At the r2SCAN+rVV10 level, diethyl sulfide adsorbed on clean (0001) facet of Ru (A = 1.01 nm² per cell) shows a shortest adsorbate–surface S–Ru distance (S of the adsorbate, Ru of the surface) of 2.31 angstrom and an adsorbate net charge from Bader analysis of 0.04 e.